DFT results

| crystal | symmetry | system | method | result |
|---|---|---|---|---|
| 2H-SnS2 | P-3m1 | sheet, 1 layer | PBEsol+D3(BJ) | cleavage energy 0.51 J/m² |
| hexagonal lanthanum chloride | P6₃/m | neutral V_Cl, calculated in a cell of 24 atoms | DFT-PBE | net spin moment of the cell 0.994 μB; largest spin moment on one atom 0.158 μB |